According to WC, the (100) surface of TiFePt2 [I4/mmm] (5.8 Å film) (remark: doubtful) has an electronic DOS in a window of about ±0.2 eV centered on the Fermi energy of 0.924 states/eV per atom, a spin polarization near EF of -35.00 % and a maximum local spin moment of 3.081 μB. According to DFT (PBEsol), a (110)-oriented film of AuMgSr2 (thickness t ≈ 8 Å (ordered-cell indices), Pt substitution at the outermost Au sites) (remark: doubtful) has an electronic DOS in a window of about ±0.2 eV centered on the Fermi energy of 0.707 states/eV per atom. According to r2SCAN+SOC, Mo2WTaC4 [P3m1] has an electronic DOS in a window of about ±0.2 eV centered on the Fermi energy of 0.318 states/eV per atom. According to DFT (PBEsol), a (100) slab of Sc5PSe4 [I4/m] (12.8 Å slab) has an electronic DOS in a window of about ±0.2 eV centered on the Fermi energy of 0.569 states/eV per atom. According to DFT (PBEsol), HfZrTi2N4 [R-3m] has an electronic DOS in a window of about ±0.2 eV centered on the Fermi energy of 0.380 states/eV per atom. At the DFT (PBEsol) level, a (100) slab of CoTi4 [I4/m] (7.0 Å slab) shows an electronic DOS in a window of about ±0.2 eV centered on the Fermi energy of 1.223 states/eV per atom. According to DFT (r2SCAN), a (100) slab of FeVTa6 [I4/mmm] (11.2 Å slab) has an electronic DOS in a window of about ±0.2 eV centered on the Fermi energy of 1.030 states/eV per atom. According to DFT (PBEsol), a (110) slab of NbHf2Ge [P4/mmm] (9.8 Å slab) has an electronic DOS in a window of about ±0.2 eV centered on the Fermi energy of 0.845 states/eV per atom. At the WC level, a (11-20) slab of Mo6Ta [R-3] (11.8 Å slab) shows an electronic DOS in a window of about ±0.2 eV centered on the Fermi energy of 0.813 states/eV per atom. At the DFT (r2SCAN) level, a (110) slab of Sn4AuPd2 [C2/m] (3.7 Å slab) shows an electronic DOS in a window of about ±0.2 eV centered on the Fermi energy of 0.626 states/eV per atom. At the hybrid DFT (HSE06) level, a (11-20) slab of AlTa [P6_3/mmc] (8.7 Å slab) (remark: doubtful) shows an electronic DOS in a window of about ±0.2 eV centered on the Fermi energy of 0.447 states/eV per atom. At the hybrid DFT (HSE06) level, the (100) surface of SrCuNiP2 [I-4m2] (8.0 Å film) shows an electronic DOS in a window of about ±0.2 eV centered on the Fermi energy of 0.400 states/eV per atom. According to DFT (PBEsol), WU2 [I4/mmm] has an electronic DOS in a window of about ±0.2 eV centered on the Fermi energy of 2.238 states/eV per atom and an average Fermi velocity of 2.280 10⁵ m/s. According to rev-vdW-DF2, a (100)-oriented film of PdLaGe2Si (thickness t ≈ 11 Å (ordered-cell indices), Y substitution at the outermost La sites) has an electronic DOS in a window of about ±0.2 eV centered on the Fermi energy of 0.339 states/eV per atom. According to HISS, a (100) slab of In2ZnLaMg [I-4m2] (4.5 Å slab) has an electronic DOS in a window of about ±0.2 eV centered on the Fermi energy of 0.372 states/eV per atom. According to TASK, the (110) surface of Ta2AuAl [P4mm] (10.1 Å film) has an electronic DOS in a window of about ±0.2 eV centered on the Fermi energy of 0.483 states/eV per atom. According to DFT (r2SCAN), a (110) slab of AlRuMnTi [F-43m] (6.3 Å slab) (remark: doubtful) has an electronic DOS in a window of about ±0.2 eV centered on the Fermi energy of 0.678 states/eV per atom, a spin polarization near EF of 0.44 % and a maximum local spin moment of 3.673 μB. At the AM05 level, a (100) slab of Nb7Ti [I4/mmm] (6.9 Å slab) shows an electronic DOS in a window of about ±0.2 eV centered on the Fermi energy of 1.463 states/eV per atom. According to HISS, a (100) film of YCu2Si2 (about 8 Å thick, with Ni for the outermost Cu) has an electronic DOS in a window of about ±0.2 eV centered on the Fermi energy of 0.516 states/eV per atom. According to PBEsol+SOC, a (100) slab of CoGdSi3 [I4mm] (4.0 Å slab) has an electronic DOS in a window of about ±0.2 eV centered on the Fermi energy of 0.850 states/eV per atom, a maximum local spin moment of 6.725 μB and a maximum absolute site-resolved orbital moment m_orb of 0.079 μB. According to DFT (PBEsol), Sc3CAs [Cmcm] has an electronic DOS in a window of about ±0.2 eV centered on the Fermi energy of 0.847 states/eV per atom, a Hill shear modulus of 70.55 GPa, a Young's modulus (Voigt–Reuss–Hill average) of 174.1 GPa, a Poisson's ratio (Hill) of 0.234, a longitudinal wave velocity of the polycrystalline aggregate of 6.796 km/s and a transverse acoustic velocity vT in polycrystalline form of 4.008 km/s. At the PBEsol+U level, the (010) surface of GdSi [Pnma] (5.8 Å film) shows an electronic DOS in a window of about ±0.2 eV centered on the Fermi energy of 0.558 states/eV per atom, a spin polarization near EF of 63.11 % and a maximum local spin moment of 7.020 μB. At the DFT (r2SCAN) level, a (100) slab of PtIrCaSi2 [P4/nmm] (6.1 Å slab) shows an electronic DOS in a window of about ±0.2 eV centered on the Fermi energy of 0.500 states/eV per atom. At the hybrid DFT (HSE06) level, Sc2S [P4/nmm] shows an electronic DOS in a window of about ±0.2 eV centered on the Fermi energy of 0.532 states/eV per atom.